Calculated properties

orthorhombic Cr$_3$C$_2$(101)/hexagonal SrAs(10$\bar{1}$0) junction by r2SCAN+rVV10 (remark: this method failed a lab check: work of separation) -> work of separation per unit area 2.04 J m⁻²